Calculations on an ordered monolayer of the amine C6H7N (R-NH2 → RNH2*, R = phenyl) on pristine (110) facet of W (3.54 molecules per square nanometre, with 1 in the computational cell) with optB88-vdW on rev-vdW-DF2 geometries (remark: not checked against measurements) yield an energy of reaction per attached molecule starting from the unfunctionalised substrate and the gas (negative if downhill) of -1.45 eV.
Calculations on Sb_6 cluster on monolayer WS2 (lowest-energy structure found, unreacted with the surface) with r²SCAN+rVV10 (remark: this method missed its lab check) yield an average adatom–adatom binding energy per atom of the cluster, isolated-adatom reference (positive = attractive) of 2.12 eV, a ΔE for detaching one adatom to infinite separation on the surface of 2.58 eV, an E_b = (E_slab + n E_atom − E_cluster/slab)/n of 2.36 eV, a dissociation energy into adsorbed 4-atom and 2-atom clusters of 1.35 eV and a dissociation energy into adsorbed 3-atom and 3-atom clusters of 2.59 eV.
Calculations on single Au adatom on free-standing pristine graphene with HSE06+rVV10 on r²SCAN+rVV10 geometries (remark: not checked against measurements) yield a through-plane migration barrier across the sheet from the landing site of 11.15 eV.
With LAK + Landauer transport, we obtain for the Σ3 (7 7 -11)/(-5 -5 13) [1-10] asymmetric tilt grain boundary in rhodium, fcc phase (remark: the same calculation in r2SCAN missed its lab check) an area-specific resistance of 0.399 fΩ m², a mean probability of electron backscattering into the (7 7 -11) grain for incidence from that grain of 47.2 %, a mean probability of electron backscattering into the (-5 -5 13) grain for incidence from that grain of 49.1 % and a Landauer–Büttiker conductance per unit area of 1.207 ×10¹⁵ S/m².
With ωB97M-V/SMD//B3LYP-D4 with no outer waters, we obtain for aqueous C5H10NO4⁺ (singlet, protonated at amine N and carboxyl O ×2; ligand, in any protonation state: L-glutamate) an E(HOMO) of -11.085 eV, an E_LUMO (possibly a diffuse state) of 0.789 eV, a solvation free energy (continuum model) of -295.7 kJ mol⁻¹ and a molecular dipole moment referenced to the center of mass of 6.25 D.
Calculations on NF3 on unpassivated, bare Ir(111) (non-dissociative adsorption, θ = 0.98 nm⁻²) with rev-vdW-DF2 (remark: the same calculation in r2SCAN+rVV10 missed its lab check; at best metastable, as a reacted form is lower in r2SCAN+rVV10) yield an adsorption energy, negative when adsorption is favourable of -0.30 eV.
Calculations on the jump of one matrix aluminum atom into an adjacent vacant aluminum site in tetragonal niobium trialuminide (I4/mmm, No. 139) (diffusion step of 2.71 Å between crystallographically equivalent Al sites, Wyckoff position 4d, displacement -0.5, 0.5, 0 in lattice coordinates, Strukturbericht D0_22) with r²SCAN (remark: not checked against measurements) yield an energy barrier E_b of 0.58 eV.
Calculations on the gas-phase dissociation HfCp(NMe2)2⁻ → Hf(NMe2)2⁻ + Cp with ωB97M-V//ωB97X-D3(BJ) (remark: not checked against measurements; more diffuse functions might bind the anion more; the ion is at best metastable) yield a dissociation energy D_0 of 4.24 eV.
With r²SCAN, we obtain for B(Si) in sinoite (disilicon dinitride oxide) (charge -1, C1 symmetry, atom: the defect's B, with 1 O and 3 N as neighbours) a single-atom spring constant k_max along the stiffest direction with all other atoms clamped of 23.5 eV/Å², a second-largest eigenvalue of the single-atom Hessian (all other atoms frozen) of 21.2 eV/Å² and a smallest eigenvalue of the on-site force-constant matrix with all other atoms held fixed of 20.4 eV/Å².
With r²SCAN+rVV10, we obtain for a freestanding (111)-oriented Hf0.5Zr0.5O2 thin film 5 cation layers thick, cut from the ferroelectric orthorhombic Pca2_1 phase ([001] polar axis, alternating Hf/Zr cation planes, F⁻ adsorption on the positive face and F-for-O substitution on the negative face, 1 of each per 91 Å² (1×2) cell) (remark: not checked against measurements) an avg. bond length (cation layer no. 1 from the +P surface) of 2.113 Å, an avg. bond length (cation layer no. 2 from the +P surface) of 2.135 Å, an avg. bond length (cation layer no. 3 from the +P surface) of 2.137 Å, an avg. bond length (cation layer no. 4 from the +P surface) of 2.137 Å and an avg. bond length (cation layer no. 5 from the +P surface) of 2.115 Å.
With RPBE at r²SCAN's lattice, we obtain for the Ge(Al)-C(O) complex in alpha-aluminum oxide (defect charge -1, C1 point symmetry) a C-Ge bond distance at the defect site of 1.770 Å.
Calculations on interstitial N in wurtzite ZnO (P63mc) (charge +2, spin 1/2, about Cs symmetry, nucleus: O with 1 N at 1.36 Å and 1 Zn at 2.04 Å, 1.36 Å from the atom with the most spin) with HSE06 (remark: this charge is never the stable one) yield a ¹⁷O HFC principal value A_ii (lowest in magnitude) of 6.46 MHz, an oxygen-17 hyperfine interaction tensor eigenvalue with the middle absolute value of 9.71 MHz, a ¹⁷O principal hyperfine coupling constant (largest in magnitude) of -68.0 MHz and a core contribution to the ¹⁷O Fermi contact term of 18.8 MHz.
Calculations on Sb_Ru in RuSi(110) (CsCl type, Ru/Si termination, depth 2.2 Å) with rev-vdW-DF2 (remark: metastable, as a structure with a displaced host atom lies over 1 eV lower) yield a z(Sb) − z(top atoms of clean surface) of -1.91 Å, a Sb displacement from the ideal lattice site of 0.30 Å, a minimum Sb–Ru interatomic distance of 2.67 Å, a minimum Sb–Si interatomic distance of 2.70 Å, a net Bader charge of Sb of 0.31 e and a maximum displacement of the host atoms of 0.61 Å.
Calculations on thermal ALD of TiSi2 on Si-terminated C54-TiSi2(111) from Ti(CH3)2Cp2, then SiH3N(CH3)2 (doses: 10 Pa for 2 s then 100 Pa for 10 s, with 5 s purges) with a mean-field microkinetic model on optB88-vdW//rev-vdW-DF2 (worse than guessing on published processes) (remark: this model missed its lab check; the model has no sink for the precursor's carbon, so any that stays limits growth; saturation is unsure, as dense layers rebuild the surface; no growth of TiSi2, with solid SiC favoured; that may be false, as this functional puts deposition too far uphill; not yet steady) yield a net GPC (Si, 400 °C) of 0.00 atoms/nm² and a net GPC (Ti, 400 °C) of 0.00 atoms/nm².
Calculations on an O atom (bonded to 2 Ga and 1 Zn; to 3 Ga and 1 Zn without the defect; 3.39 Å from the defect) at an O vacancy (charge +2; the missing O was bonded to 2 Ga and 1 Zn; nearest metals Ga at 1.8 Å, Zn at 2.0 Å, Ga at 2.1 Å, Ga at 3.3 Å and Ga at 3.7 Å) in a-InGaZnO4 (low density, 5.53 g/cc) with r²SCAN (remark: not checked against measurements; a learned potential made the glass; without the cell's charged background, about 0.2 eV higher per unit of positive charge; with the core hole its sign may differ) yield an O 1s binding energy shift in the initial-state approximation, relative to the O mean in the pristine film of -0.22 eV and an initial-state ΔBE(O 1s) vs. the same atom without the defect of 0.42 eV.
Calculations on C(O) in m-hafnia (charge -1, spin 1/2, on the O site with 4 Hf at a mean 2.20 Å, about C1 symmetry, nucleus: O with 4 Hf at 2.15 to 2.22 Å, 2.69 Å from the atom with the most spin) with HSE06 (remark: this charge is never the stable one) yield a ¹⁷O HFC principal value A_ii (lowest in magnitude) of -4.94 MHz, an oxygen-17 hyperfine interaction tensor eigenvalue with the middle absolute value of -5.11 MHz, a ¹⁷O principal hyperfine coupling constant (largest in magnitude) of -19.4 MHz and a core contribution to the ¹⁷O Fermi contact term of 3.52 MHz.